DFT results

We ran r2SCAN on the (001) facet of tetragonal CuCr5S8 (copper chromium sulfide) (I-4m2) and found that its surface energy γ is 0.7 J/m2.